{"formula": "reaction Ti(N(CH3)2)2Cl2* → Ti(N(CH3)2)Cl2* + N(CH3)2* on Si/Ti-terminated C54-TiSi2(131) (axes a < b < c)", "xc": "rev-vdW-DF2", "remark": "it probably has a faster way to split", "Ti-N bond length in the transition state (breaking bond) [Å]": 2.80, "ν_imag of the transition state (magnitude, slab frozen) [cm⁻¹]": 171, "transition-state net Bader charge of the adsorbate [e]": -0.89, "change in forward activation energy on including zero-point energy [eV]": -0.01}